DFT results

DFT (r2SCAN) gives KLiZnH4 (P63) an electrons per atom (filled shells, K 3p) of 6.0, a band centre from the valence band top (filled shells, K 3p) of -12.36 eV, an electrons per atom (filled shells, Zn 3d) of 10, a band centre from the valence band top (filled shells, Zn 3d) of -4.89 eV, an electrons per atom (filled shells, H 1s) of 1.6 and a band centre from the valence band top (filled shells, H 1s) of -1.50 eV.
DFT (r2SCAN) predicts that orthorhombic Nb2Ni2Sn (Cmmm) has an electrons per atom (filled shells, Nb 4d) of 4.4, a band centre from the Fermi level (filled shells, Nb 4d) of -2.48 eV, an electrons per atom (filled shells, Ni 3d) of 8.8, a band centre from the Fermi level (filled shells, Ni 3d) of -2.31 eV, an electrons per atom (filled shells, Sn 5s) of 1.3 and a band centre from the Fermi level (filled shells, Sn 5s) of -8.45 eV.
DFT (r2SCAN) predicts that monoclinic Cs3RbV2O7 (C2/m) has an electrons per atom (filled shells, O 2p) of 4.9 and a band centre from the valence band top (filled shells, O 2p) of -1.46 eV.
DFT (r2SCAN) predicts that cubic Sc11Ir4 (Fm-3m) has an electrons per atom (filled shells, Sc 3d) of 1.9, a band centre from the Fermi level (filled shells, Sc 3d) of -1.85 eV, an electrons per atom (filled shells, Ir 5d) of 8.1 and a band centre from the Fermi level (filled shells, Ir 5d) of -3.00 eV.
DFT (r2SCAN) predicts that orthorhombic Pr2Al3Ge4 (Cmce) has an electrons per atom (filled shells, Ge 4p) of 2.9 and a band centre from the Fermi level (filled shells, Ge 4p) of -3.29 eV.
r2SCAN+U+rVV10 gives triclinic CuAsBrCl6 (P1) an electrons per atom (filled shells, Cu 3d) of 9.4, a band centre from the valence band top (filled shells, Cu 3d) of -3.51 eV, an electrons per atom (filled shells, As 4s) of 1.9, a band centre from the valence band top (filled shells, As 4s) of -9.36 eV, an electrons per atom (filled shells, As 4p) of 2.3 and an electrons per atom (filled shells, Br 4p) of 4.9.
DFT (r2SCAN) predicts that PbSnF6 (R-3) has an electrons per atom (filled shells, Pb 6s) of 1.9, a band centre from the valence band top (filled shells, Pb 6s) of -3.73 eV, an electrons per atom (filled shells, Pb 6p) of 0.6, a band centre from the valence band top (filled shells, Pb 6p) of -3.18 eV, an electrons per atom (filled shells, Sn 5s) of 0.5 and a band centre from the valence band top (filled shells, Sn 5s) of -6.31 eV.
DFT (r2SCAN) predicts that orthorhombic Ba4LaTa10O30 (Imm2) has an electrons per atom (filled shells, Ba 5p) of 5.9, a band centre from the Fermi level (filled shells, Ba 5p) of -14.18 eV, an electrons per atom (filled shells, La 5d) of 1.1, a band centre from the Fermi level (filled shells, La 5d) of -6.20 eV, an electrons per atom (filled shells, La 4f) of 0.2 and a band centre from the Fermi level (filled shells, La 4f) of -4.92 eV.
DFT (r2SCAN) predicts that Heusler Co2TiAl (Fm-3m) has an electrons per atom (filled shells, Co 3d) of 7.9, a band centre from the Fermi level (filled shells, Co 3d) of -2.39 eV, an electrons per atom (filled shells, Ti 3d) of 3.0, a band centre from the Fermi level (filled shells, Ti 3d) of -2.55 eV, an electrons per atom (filled shells, Al 3p) of 2.7 and a band centre from the Fermi level (filled shells, Al 3p) of -3.55 eV.
r2SCAN+rVV10 gives monoclinic C7H4BrNO3 (P21/c) an electrons per atom (filled shells, C 2p) of 2.6, a band centre from the valence band top (filled shells, C 2p) of -4.67 eV, an electrons per atom (filled shells, H 1s) of 0.7, a band centre from the valence band top (filled shells, H 1s) of -5.53 eV, an electrons per atom (filled shells, O 2p) of 4.4 and a band centre from the valence band top (filled shells, O 2p) of -3.40 eV.
DFT (r2SCAN) gives triclinic BaBi6O4(AsO4)4 (P-1) an electrons per atom (filled shells, As 4s) of 0.5, a band centre from the valence band top (filled shells, As 4s) of -8.20 eV, an electrons per atom (filled shells, As 4p) of 1.2, a band centre from the valence band top (filled shells, As 4p) of -4.55 eV, an electrons per atom (filled shells, O 2p) of 5.0 and a band centre from the valence band top (filled shells, O 2p) of -2.28 eV.
r2SCAN+rVV10 predicts that triclinic C16H15N3O2S (P-1) has an electrons per atom (filled shells, C 2p) of 2.8, a band centre from the valence band top (filled shells, C 2p) of -4.95 eV, an electrons per atom (filled shells, H 1s) of 0.7, a band centre from the valence band top (filled shells, H 1s) of -5.71 eV, an electrons per atom (filled shells, O 2p) of 4.8 and a band centre from the valence band top (filled shells, O 2p) of -3.76 eV.
DFT (r2SCAN) gives Sr2MgGa3Sn4 (P-4m2) an electrons per atom (filled shells, Ga 4s) of 1.3, a band centre from the Fermi level (filled shells, Ga 4s) of -6.59 eV, an electrons per atom (filled shells, Ga 4p) of 2.3, a band centre from the Fermi level (filled shells, Ga 4p) of -3.79 eV, an electrons per atom (filled shells, Sn 5s) of 1.4 and a band centre from the Fermi level (filled shells, Sn 5s) of -7.44 eV.
DFT (r2SCAN) predicts that tetragonal VNi2Al5 (I4/mmm) has an electrons per atom (filled shells, V 3d) of 4.2, a band centre from the Fermi level (filled shells, V 3d) of -1.89 eV, an electrons per atom (filled shells, Ni 3d) of 9.0, a band centre from the Fermi level (filled shells, Ni 3d) of -2.69 eV, an electrons per atom (filled shells, Al 3p) of 2.3 and a band centre from the Fermi level (filled shells, Al 3p) of -4.57 eV.
r2SCAN+rVV10 gives orthorhombic Ba2MgSb2 (Cmc21) an electrons per atom (filled shells, Ba 5p) of 6.0, a band centre from the valence band top (filled shells, Ba 5p) of -13.39 eV, an electrons per atom (filled shells, Sb 5s) of 1.8, a band centre from the valence band top (filled shells, Sb 5s) of -8.15 eV, an electrons per atom (filled shells, Sb 5p) of 4.9 and a band centre from the valence band top (filled shells, Sb 5p) of -1.26 eV.
DFT (r2SCAN) gives monoclinic RhPtZn (Pm) an electrons per atom (filled shells, Rh 4d) of 8.5, a band centre from the Fermi level (filled shells, Rh 4d) of -2.30 eV, an electrons per atom (filled shells, Pt 5d) of 9.1, a band centre from the Fermi level (filled shells, Pt 5d) of -3.53 eV, an electrons per atom (filled shells, Zn 3d) of 10 and a band centre from the Fermi level (filled shells, Zn 3d) of -7.07 eV.